Calculated properties

formula	symmetry	theory	remark	result
Ba2PSbO6	Fm-3m	LDA	-	formation energy -2.57 eV per atom
Na2CdTiO4	I-4	MS-PBEl	-	electron effective mass 0.66 m0
Ca4Nb2O9	P63/m	PBEsol	-	a-axis lattice constant 5.623 angstrom; lattice constant c 14.97 angstrom; density 3.971 g/cm³; mean NN distance 2.044 angstrom
Au5Cu	P4/mmm	MACE-MPA-0 (machine-learned potential)	without LO-TO splitting	highest phonon wavenumber at q = 0 (without LO–TO splitting) 179 1/cm